Calculated properties

Q: What does r²SCAN+rVV10 give for a single Co adatom on Cu(110) (remark: this method missed its lab check on metal adatoms)?
A: The atomic adsorption energy with respect to the isolated atom (negative means binding) is -3.781 eV.